First-principles data

Formula  Space group  System  Method  Remark  Result
bare Pt(111)  -  surface Pt atom (bonded to 9 Pt, and to In of the adsorbate; level with the adsorbate-free surface's top heavy atom; one of 3 alike) beside reacted InMe3 (split into CH3In (on Pt) and 2 × CH3 (on Pt)), coverage 0.94 per nm²  r2SCAN ΔSCF on r2SCAN+rVV10 geometries  its lab check passed, but had no case like this; other products may be lower  binding energy of the Pt 4f7/2 photoemission line (zero at the Fermi level, calibrated using one measured line) 71.03 eV; Pt 4f7/2 relative binding energy (substrate line set to zero) -0.04 eV; Pt 4f7/2 XPS shift due to initial-state effects, measured from the substrate's own peak -0.32 eV; core-hole screening contribution to the Pt 4f7/2 BE shift relative to the substrate signal 0.28 eV
surface reaction Al(CH3)2Cl(ads) + NiCl2(ads) → Al(CH3)2Cl2(ads) + NiCl(ads) on Al-terminated Ni2Al3(10-11)  -  -  optB88-vdW//rev-vdW-DF2  the same calculation in rev-vdW-DF2 missed its lab check; a lower path, on which other bonds change too, may exist  energy barrier measured from the isolated adsorbed reactants 0.86 eV
clean Ru(0001) surface  -  O atom (bonded to C and Si) of intact adsorbed (3-aminopropyl)triethoxysilane, coverage 0.63 per nm²  PBEsol ΔSCF on r2SCAN+rVV10 geometries  its lab check passed, but had no case like this; the hole is probably overscreened in this small cell; a charge-transfer final state, so the main line may lie higher  binding energy of the O 1s photoemission line (zero at the Fermi level, calibrated using one measured line) 533.28 eV
non-crystalline In-Ga oxide of metal composition In:Ga = 2:1  -  O atom (neighbours Ga at 1.91 Å (which has 4 O), In at 2.12 Å (5 O), In at 2.21 Å (5 O), In at 2.31 Å (6 O); 2.32 Å from the defect) at an O vacancy (charge 0; the missing O was bonded to 4 In; nearest metals In at 1.7 Å, In at 1.9 Å, In at 2.3 Å, In at 2.4 Å and Ga at 3.5 Å)  r2SCAN with half a core hole  such values missed their lab check; a learned potential made the glass; it may ionize in a larger cell  defect-induced shift of the same atom's O K-edge onset -0.89 eV; shift in the center of gravity of the O K-edge absorption relative to the same atom without the defect -0.30 eV
interstitially incorporated Ir in amorphous Zr2Al2O7  -  charge -1, Fermi level at mid-gap, mean over cells' lowest sites  PBEsol on r2SCAN geometries  not checked against measurements; a learned potential made the glass  solution energy with bulk iridium as the reference state 4.36 eV; E_sol (ref. free Ir atom) -4.02 eV
Mo(CH2CHCH2)4 adsorbed on Mo(110) precovered with 9.1 O per nm²  -  1.75 nm² cell  rev-vdW-DF2  this method missed its lab check on clean surfaces  E_ads (negative if bound) -1.39 eV
hexagonal zinc oxide ZnO  P63mc  wurtzite structure, under a constant hydrostatic pressure of 8 GPa  PBEsol  -  a-axis length 3.178 Å; length of lattice vector c 5.131 Å
Os_1 on Cu(100)  -  -  r2SCAN+rVV10  -  distance to the closest Cu atom at the transition state for the easiest surface hop 2.33 Å; adatom z coordinate at the saddle point of the easiest hop, with the clean surface's topmost atom at z = 0 1.73 Å; q_Bader(TS), lowest-barrier hop -0.16 e; abs(μ_spin) on the adatom (Hirshfeld, easiest-hop saddle) 2.73 μ_B
silanol-terminated SiO2 (α-cristobalite, (101) face) with 4.9 single ≡Si–OH sites per nm²  -  O atom (in HIOSb; bonded to H and Sb; accepting an H bond from O, donating an H bond to O) of the adsorbed product of the step O-SbI2* + H2O → O-SbI(OH)* + HI (earlier: SbI3 binds at O-H and loses I as HI), coverage 0.61 per nm²  PBEsol ΔSCF on r2SCAN+rVV10 geometries  not checked against measurements; the product may have lower forms; less sure, as electrons probably drifted into a level that the hole pulls down  O 1s binding energy shift relative to O bonded to 2 H in gas-phase H2O -2.15 eV
oxidative-addition intermediate for RuCl4(g) + N2H4(g) → Ru(NH2)2Cl4(g)  -  singlet, with both the old and the new bonds  ωB97X-D3(BJ)  spin-contaminated  N···N separation for the bond broken by the reaction 1.42 Å; Mayer bond order of the N-N bond cleaved in the reaction 1.08; r_Ru–N (bond formed during the reaction) 2.04 Å; Ru–N Mayer BO (bond made in the reaction) 0.54
non-crystalline In-Zn oxide of metal composition In:Zn = 1:5  -  O atom (bonded to 2 In and 2 Zn at 1.93 to 2.29 Å), defect-free, quenched sample 4  LAK on r2SCAN geometries  such values missed their lab check; a learned potential made the glass  ¹⁷O quadrupole coupling constant (C_Q) 1.57 MHz
otherwise H-terminated Si(110)  -  band of the Si-H stretch of SiH bonded to Ge and two Si (2 modes per cell) at the reacting site after the step Si2H6(g) → Si2H5* + H* (at two bonded surface atoms (bare Si and bare Ge)), 1.3 nm² cell  rev-vdW-DF2  the product may have lower forms  avg. bond length (stretching bonds) 1.508 Å
H-containing B_Si complex near the SiO2/Si(001) interface (model no. 3)  -  3.5 Å into the Si from interface 1  HSE06  one site in one model; not checked against measurements  energy released on binding a free H atom, with the defect in charge state 0 both before and after 2.83 eV; energy released on binding a free H atom, with the defect in charge state -1 both before and after 1.80 eV; binding energy relative to an isolated H atom with the Fermi level at the Si valence band maximum (positive = bound) 2.80 eV; binding energy referenced to a single H atom in vacuum (Fermi level midway between the Si VBM and CBM, positive for exothermic binding) 2.23 eV; energy required to remove H as a free atom with E_F at the bottom of the Si conduction band 1.80 eV
cubic CoAl intermetallic  Pm-3m  in shear on (001) along [100], other stresses relaxed  r2SCAN  run without spin, though a magnetic state lies lower at the highest stress  strain energy at 1.4% shear strain 1.1 meV atom⁻¹; strain energy at 3.5% shear strain 7.0 meV atom⁻¹; strain energy at 7% shear strain 28.0 meV atom⁻¹; strain energy at 10.5% shear strain 62.4 meV atom⁻¹; strain energy at 14% shear strain 109.0 meV atom⁻¹; strain energy at 17.5% shear strain 166.6 meV atom⁻¹
otherwise H-terminated 4H-SiC(11-20)  -  reaction N2(g) → N2* (addition to dangling bonds; one N atom bonds to each site) at two top atoms that face each other across a trough (bare Si and bare C), 1.07 nm² cell  r2SCAN+rVV10  not checked against measurements; one of the step's bonds has already formed  reactant adsorption energy (negative if bound) -0.60 eV
ferroelectric t-KNbO3(001) (P4mm) between (001)-oriented vanadium plates with no voltage across them  -  17 cation planes thick, ending in KO, bcc V strained to fit the film, started as one domain, polarity named as it started  r2SCAN+rVV10  the same calculation in HSE06 missed its lab check; the electrode is strained by up to 5.8%; the film split into two opposed domains, so its polarization and field are only means; sensitive to the k-mesh; carriers spilled into the film in r2SCAN+rVV10, so barriers and fields reflect a pinned band edge, not the interface; rough, as the potential in the film isn't linear  Φ_n (P pointing away from the interface) -0.45 eV; Φ_n (P pointing toward the interface) -0.46 eV; hole barrier Φ_h at the interface with negative bound polarization charge 2.40 eV; p-type Schottky barrier with polarisation pointing towards the interface 2.40 eV
CoCp2 adsorbed on GaN(0001), with OH on three in four of the top Ga atoms and H2O on the rest  -  coverage 0.95 per nm², intact  r2SCAN+rVV10  not checked against measurements; the gap nearly closes, so it's sensitive to the cell and method; the slab has an unscreened polarization field; the surface is metastable, as it has a lower form  adsorption energy E_ads (negative = exothermic) -0.61 eV
hydroxyl-covered α-Al2O3(0001) surface bearing 15.3 bridging OH groups nm⁻²  -  reaction O-H* + (O)2HfCl2* → (O)3HfCl* + HCl (later ligand exchange; following O-H* + HfCl4 → O-HfCl3* + HCl and then O-H* + O-HfCl3* → (O)2HfCl2* + HCl; the grafted Hf is bonded to two O and one OH of the surface), 1.37 nm² cell  rev-vdW-DF2//r2SCAN+rVV10  r2SCAN+rVV10 missed its lab check on barriers; a lower path may exist; may be largely strain; the saddle may be that of another motion  ΔE‡ 1.85 eV; E_b,rev from an intermediate state 0.09 eV
a bilayer of ZrSSe (Se-Zr-S from the bottom) on SnSe2 in AbC BaC stacking  -  sites lettered from the bottom, anions in capitals, strained to a common lattice  HSE06 on r2SCAN+rVV10 geometries  not checked against measurements  valence band edge relative to the vacuum level above the top surface (at 0.22 of the distance from Γ to M) -6.409 eV; VBM weight on layer 1 from the bottom 99 %; VBM weight on layer 2 from the bottom 1 %; energy of the conduction band bottom at M with the top-side vacuum level set to zero -4.996 eV; layer 1 character of the conduction-band minimum (bottom layer = 1) 99 %; layer 2 character of the conduction-band minimum (bottom layer = 1) 1 %
a free-standing (100) film of 6 cation layers cut from polar orthorhombic (Pca21) ZrO2  -  polar axis c, 1×2 cell, bare, doped with 2 In for Zr and 1 O vacancy per 51 Å² cell, dopants in the outermost cation layer  r2SCAN+rVV10  not checked against measurements; the doped film is only metastable; the k-mesh can miss a band edge  dopant-side surface ionization potential 7.57 eV; ionization energy at the surface far from the dopants 7.58 eV; electron affinity χ on the dopant side 4.42 eV; E_vac − E_CBM at the far surface 4.43 eV; calculated E_g (counting any surface states) 3.15 eV
cubic NiAl intermetallic  Pm-3m  Si_Al, CsCl type structure, 108-site supercell  r2SCAN  not checked against measurements  site preference energy (by which it's more stable than Si on Ni's site, with the chemical potentials of the host's elements equally far below the pure elements') 1.76 eV
gaseous Hf(CH3O)3I  -  -  ωB97X-D3(BJ)  -  permanent dipole moment 3.94 D
octafluorocyclobutane adsorbed on fluorinated bixbyite In2O3(111), with 3.4 bridging F per nm²  -  coverage 0.56 per nm², intact  r2SCAN+rVV10  not checked against measurements  adsorption energy E_ads (negative = exothermic) -0.61 eV
polar orthorhombic Hf0.5Zr0.5O2 (space group 29) with cation-site Be at 3.12% and compensating O vacancies on 1.56% of the O sublattice  -  clamped to the polar phase's (001) plane at 0% biaxial strain, in its own lowest orientation, one quasi-random Zr16Hf15BeO63 cell  r2SCAN  not checked against measurements  calculated E_g (counting any defect levels) 4.32 eV
gas-phase ion-pair formation e⁻ + Te(NMe2)(OH) → Te(OH)⁻ + NMe2⁺ (rearranged) + e⁻  -  -  PBE0-D3(BJ)//ωB97X-D3(BJ)  not checked against measurements  thermochemical threshold E_th(0 K) 6.04 eV
amorphous InGaZnO_x (In/Ga/Zn molar ratio 3/1/1)  -  In atom (bonded to 5 O; 3.37 Å from the defect) at interstitial H (charge -1; as H on metal; nearest metals Ga at 1.8 Å, In at 1.9 Å, Zn at 3.0 Å, In at 3.4 Å and In at 3.4 Å)  r2SCAN  such values missed their lab check, which had only other elements; a learned potential made the glass; usually not the lowest form at this charge  ¹¹⁵In NMR quadrupolar coupling parameter C_Q -65 MHz; η_Q 0.56
amorphous HfO2 with a starting OH coverage of 6.7 nm⁻² and an adsorbed HCl loading of 6.7 nm⁻²  -  removal of one surface atom as HfCl4(g), 1.20 nm² cell  HSE06//r2SCAN+rVV10  not checked against measurements; a rebuilt layer, which a real surface needn't reach; an upper bound; one patch of a glass that a learned potential made  lowest-energy removal cost among the sites examined, any ligands taken off the surface 2.73 eV
gas-phase protolysis Cu(P(CH3)3)Cp + N2H4 → Cu(P(CH3)3)(NH2NH) + CpH  -  -  ωB97X-D3(BJ)  -  r(Cu–N) for the bond formed in the first product 1.83 Å; MBO of the newly formed Cu–N bond in product 1 0.94; Hirshfeld atomic charge of copper in product 1 0.23 e; length of the new hydrogen–carbon bond in the second reaction product 1.11 Å; MBO(H–C) for the new bond in the second product 0.92
cubic nickel silicide NiSi2  Fm-3m  Au_Si  RPBE on r2SCAN geometries  not checked against measurements  solution energy of Au relative to bulk Au and bulk Si 0.20 eV
polar orthorhombic (Pca21) Hf0.5Zr0.5O2 with Y on 6.25% of the cation sites and H on 3.12% of the anion sites  -  stress-free, one quasi-random Hf15Zr15Y2O62H2 cell, uniform polarization reversal through the tetragonal structure  LDA  not checked against measurements  polarisation switching barrier 51.9 meV per formula unit; energy of the switched state referenced to the as-built state, dopants staying on the same sites 18.9 meV per formula unit; spontaneous polarization P_s (half the switched charge along c) 52.2 μC/cm2
β-Si3N4(0001) carrying 6.0 nm⁻² NH2 and 6.0 nm⁻² NH, NH2-to-Cl exchanged at 6.0 nm⁻²  -  one impact of a neutral 25 eV Ar atom, incident along the normal, on a line that passes 0.08 Å from H 0.7 Å above the top and 0.49 Å from N 0.1 Å below the top, slab at 0 K, depths below the host's highest atom, negative above it  r2SCAN molecular dynamics  one trajectory, not a mean  slab kinetic energy at 1.2 fs 0.00 eV; slab kinetic energy at 7.1 fs 0.00 eV; slab kinetic energy at 13 fs 0.00 eV; slab kinetic energy at 19 fs 0.04 eV; slab kinetic energy at 25.1 fs 0.49 eV; slab kinetic energy at 32.7 fs 3.78 eV
Ge dangling bond with three Ge back-bonds in the near-interface region of Ge(001) covered by GeO2  -  1.5 Å into the Ge from interface 2, total charge 0, reaction: Ge• + HCl → Ge-Cl + H  HISS  one path at one site in one model; the released atom ends up bonded, not free; an end point may not be fully relaxed; the path dips below its start; the reactants have a lower arrangement; not checked against measurements  IS energy referenced to the separated reactants, neutral dangling bond and gas-phase HCl 1.32 eV